With DFT-HSE06, we obtain for ScGa(BO3)2 [R-3] a theoretical minimum direct energy gap of 6.68 eV and a theoretical energy gap including spin-orbit interaction of 6.51 eV. Calculations on Ba5Sn3O [I4/mcm] with r2SCAN+rVV10 yield a theoretical density of 5.16 g/cm³, a ΔE vs. competing phases of 80 meV per atom, an E_coh of 3.95 eV/atom and a density of states at the Fermi level of 0.40 per eV per atom. With DFT-r2SCAN, we obtain for NaSc6OsBr12 [R-3] a bulk modulus K of 22 GPa. With DFT-HSE06, we obtain for Bi24O32(BO4)(BO3) [R3] a theoretical Eg of 3.42 eV. Calculations on BiSbSe3 [R3m] with r2SCAN+rVV10 yield a bulk modulus K of 34 GPa. Calculations on NbNF2 [P3121] with DFT-PBEsol yield a theoretical density of 3.79 g/cm³ and a ΔE vs. competing phases of 80 meV per atom. Calculations on BaGeN2 [Cmce] with r2SCAN+rVV10 yield a net spin moment of 0.00 μB per atom. Calculations on Sm2O2(CO3) [Cmcm] with r2SCAN (on a learned potential's structures, which DFT didn't relax again where its forces were small, with any size correction from that potential's own relaxations) yield an interstitial Cu migration barrier along the lowest-energy path of 2.16 eV. With RPBE, we obtain for a L12 Pd3Sn(111) slab [Pm-3m] (slab: large) an oxygen adsorption energy calculated with the RPBE functional of 1.56 eV, an OH adsorption energy (RPBE) of 0.76 eV and a ΔE_O* − ΔE_OH* from RPBE of 0.80 eV. With DFT-r2SCAN, we obtain for a TlCuZn14S16(001) slab [P-4m2] an E_surf of 0.75 J/m^2. With DFT-r2SCAN, we obtain for La2Be2O5 [C2/c] a volume per atom of 11.4 Å³ per atom. Calculations on Cs4NiPtAs4 [C2/m] with DFT-HSE06 yield a theoretical Eg of 1.47 eV. With DFT-r2SCAN, we obtain for a Na3SeF(210) slab [P4/mbm] an E_surf of 0.55 J/m^2. Calculations on Nd11As12Se11 [Pm] with r2SCAN+rVV10 yield an elongation ratio of the Wulff shape of 1.02, a particle flatness (Wulff model) of 1.53, a dominant facet family's share of the equilibrium crystal shape (ECS) area of 41 %, a weighted surface energy γ̄ (Wulff shape) of 0.77 J/m^2 and a 5 nm particle formation energy of -1.465 eV/atom. With TASK, we obtain for GaCl2F [P-1] an excess of the minimum direct energy gap over Eg (DFT, TASK functional) of 0.08 eV. Calculations on Ce6TaN8 [Fm-3m] with DFT-r2SCAN yield a largest atom-resolved magnetic moment of 0.59 Bohr magnetons, a saturation magnetisation μ_0M_s of 0.20 T, a magnitude of the spin polarisation of the Fermi-level density of states of 74 % and a lowest energy among non-FM spin configurations, referenced to FM of 8 meV per magnetic atom. Calculations on SrMg2I6 [P-31m] with DFT-HSE06 yield a theoretical Eg of 4.26 eV. Calculations on CuAlSn2P4 [I-4] with DFT-r2SCAN yield a theoretical density of 4.26 g/cm³, a ΔE vs. competing phases of 0 meV per atom and an E_coh of 3.72 eV/atom. Calculations on a BaTaO3(210) slab [Pm-3m] with r2SCAN+rVV10 yield an E_surf of 1.58 J/m^2. Calculations on CdSe2O5 [C2/c] with r2SCAN+rVV10 yield an E_f of -1.02 eV/atom. Experimentally, CdSe2O5 (phase not stated) has a formation enthalpy of -827.7 kJ/mol (298 K, approximate, derived from dissolution enthalpy, acid solution calorimetry). Calculations on Ni2PtTe2 [P21/m] with DFT-r2SCAN yield a volume per atom of 18.8 Å³ per atom. Calculations on a BaNiO2(101) slab [Cmcm] (ISPIN = 1) with r2SCAN+rVV10 yield an E_surf of 0.96 J/m^2. With DFT-HSE06, we obtain for Si6N7 [P6/m] a theoretical minimum direct energy gap of 4.07 eV. Calculations on SrLaGaZrO6 [Pc] with DFT-r2SCAN yield an E_f of -3.25 eV/atom. Calculations on Mg2RhGe [P6_3/mmc] with DFT (LDA) yield an E_f of -0.53 eV/atom. Calculations on the (110) surface of NiRhAl2 [P4/mmm] (no spin) with r2SCAN+rVV10 yield an E_surf of 2.05 J/m^2. Calculations on AlSi2Te [P-3m1] with the study of doping limits (r2SCAN+rVV10, against HSE06's band edges) yield a p-type doping limit above the VBM of -0.56 eV and an n-type Fermi-level pinning position below the conduction band edge of 0.23 eV. Calculations on Mg4Be3ZnH16 [Pm] with DFT-r2SCAN yield a self-trapped hole (STH) binding energy of 0.55 eV and a self-trapped hole level depth of 3.78 eV. Calculations on Lu2Co2I [P6_3/mmc] with DFT-r2SCAN yield a net spin moment of 0.57 μB per atom. Calculations on Cs2Na2HfO4 [Ibam] with r2SCAN+rVV10 yield an E_f of -2.29 eV/atom. With HSEsol, we obtain for SrTh3CN3 [Pm-3m] a theoretical density of 9.91 g/cm³ and a ΔE vs. competing phases of 117 meV per atom. With DFT-r2SCAN, we obtain for a K4Li3Tl2Ga3F18(110) slab [Immm] an E_surf of 0.44 J/m^2.